With rev-vdW-DF2//r2SCAN+rVV10, we obtain for the reaction O-H* + Ru(chd)(CO)3 → O-Ru(CO)3(chd·H)* (Ru(chd)(CO)3 = tricarbonyl(1,3-cyclohexadiene)ruthenium) on a-Al<sub>2</sub>O<sub>3</sub> with a surface OH coverage of 7.2 per nm² (simulation cell cross-section 1.11 nm²) (remark: r2SCAN+rVV10 missed its lab check on barriers; a lower path may exist; one patch of a glass that a learned potential made; the slab has a lower form) an activation barrier from the adsorbed state of 1.94 eV and an energy of the transition state with respect to the separated reactants of 1.15 eV.
With optB88-vdW//r2SCAN+rVV10, we obtain for the reaction O-H* + Hf(MeCp)2Me2 → O-Hf(MeCp)2Me* + CH4 (Hf(MeCp)2Me2 = dimethylbis(methylcyclopentadienyl)hafnium) on β-Si<sub>3</sub>N<sub>4</sub>(0001) surface terminated with 6.0 OH nm⁻² and 6.0 NH nm⁻² (simulation cell cross-section 1.50 nm²) (remark: r2SCAN+rVV10 missed its lab check on barriers; the slab has a lower form) an activation barrier from the adsorbed state of 0.48 eV and an energy of the transition state with respect to the separated reactants of -0.44 eV.